{"formula": "Ba-Pt-Zn compound BaPt2Zn2", "sg": "I4/mmm", "case": "P = 3 GPa", "xc": "r2SCAN", "density of states within about 0.2 eV of the Fermi level [states/eV per atom]": 0.341}
{"formula": "thallium iridium oxide Tl4IrO4", "sg": "C2/m", "xc": "optB86b-vdW", "density of states within about 0.2 eV of the Fermi level [states/eV per atom]": 0.431, "spin polarisation near the Fermi level [%]": -34.78, "largest spin moment on one atom [μB]": 1.417}
{"formula": "W-Mn-Ni-Al compound WMnNiAl", "sg": "F-43m", "case": "+1.5% shear, axes [001] and [110]", "xc": "r2SCAN", "density of states within about 0.2 eV of the Fermi level [states/eV per atom]": 1.062, "mean Fermi velocity [10⁵ m/s]": 2.665, "energy relative to the unstrained cell [meV/atom]": 1.157, "shear stress [GPa]": 1.961}
{"formula": "InAl2BSb4", "sg": "R3m", "xc": "vdW-DF3-opt2", "density of states within about 0.2 eV of the Fermi level [states/eV per atom]": 0.067}
{"formula": "ZnScS2", "sg": "R-3m", "xc": "HISS", "density of states within about 0.2 eV of the Fermi level [states/eV per atom]": 0.395, "mean Fermi velocity [10⁵ m/s]": 4.150, "shear modulus (Hill average) [GPa]": 42.25, "Young's modulus (Hill average) [GPa]": 104.6, "elastic constant C11 [GPa]": 136.8, "elastic constant C12 [GPa]": 41.83}
{"formula": "WMoPt2", "sg": "I4/mmm", "xc": "r2SCAN", "density of states within about 0.2 eV of the Fermi level [states/eV per atom]": 0.719, "mean Fermi velocity [10⁵ m/s]": 4.015, "Drude plasma energy (mean over directions) [eV]": 5.168, "Drude plasma energy (in the basal plane) [eV]": 5.046, "Drude plasma energy (along c) [eV]": 5.404, "resistivity times mean free path, ρλ (mean over directions) [10⁻¹⁶ Ω m²]": 9.537}
{"formula": "Zr-Pd-Au compound Zr4PdAu", "sg": "I422", "xc": "r2SCAN", "density of states within about 0.2 eV of the Fermi level [states/eV per atom]": 0.925}
{"formula": "B2 PtAl", "xc": "r2SCAN", "density of states within about 0.2 eV of the Fermi level [states/eV per atom]": 0.320}
{"formula": "ordered Sn0.25Si0.75", "sg": "Pmma", "case": "uniaxial [001] strain of -1%", "xc": "LDA", "density of states within about 0.2 eV of the Fermi level [states/eV per atom]": 0.108}
{"formula": "VTi2SiC4", "sg": "P3m1", "case": "-1.5% uniaxial strain along [11-20]", "xc": "HSE12s", "density of states within about 0.2 eV of the Fermi level [states/eV per atom]": 0.197, "energy relative to the unstrained cell [meV/atom]": 2.327, "uniaxial stress, positive in tension [GPa]": -4.272}
{"formula": "TiNbVW", "sg": "F-43m", "case": "at 3 GPa", "xc": "LDA", "density of states within about 0.2 eV of the Fermi level [states/eV per atom]": 1.533, "mean Fermi velocity [10⁵ m/s]": 4.119}
{"formula": "Mg-Pd-Ni compound Mg2PdNi", "sg": "P4/mmm", "xc": "HSE06", "density of states within about 0.2 eV of the Fermi level [states/eV per atom]": 0.250}
{"formula": "MoGeAs", "sg": "P4/nmm", "xc": "rSCAN", "density of states within about 0.2 eV of the Fermi level [states/eV per atom]": 0.741}
{"formula": "iridium germanide IrGe2", "sg": "Pnnm", "xc": "PBEsol", "density of states within about 0.2 eV of the Fermi level [states/eV per atom]": 0.420, "shear modulus (Hill average) [GPa]": 70.69, "Young's modulus (Hill average) [GPa]": 183.9, "Drude plasma energy (mean over directions) [eV]": 4.943, "resistivity times mean free path, ρλ (mean over directions) [10⁻¹⁶ Ω m²]": 13.20, "Poisson's ratio (Hill average)": 0.301}
{"formula": "CaPd3B", "sg": "P4mm", "xc": "HSE12s", "density of states within about 0.2 eV of the Fermi level [states/eV per atom]": 0.377}
{"formula": "ZrHfSe2Te2", "sg": "C2/m", "case": "(100)-plane biaxial strain: -0.8%", "xc": "rev-vdW-DF2", "density of states within about 0.2 eV of the Fermi level [states/eV per atom]": 0.163}